Calculations on a freestanding (001)-oriented HfO2 thin film 6 cation layers thick, cut from the ferroelectric orthorhombic Pca2_1 phase (polar axis c, 1×2 cell, with 2 × (OH⁻ added on the positive face and H⁺ added on the negative face), doped with 1 Y for Hf and 1 interstitial H per 52 Å² cell, dopants in the middle layers) with r2SCAN+rVV10 (remark: not checked against measurements) yield an average effective coordination number of Y of 5.7 and a shortest d(Y–H) of 3.78 Å.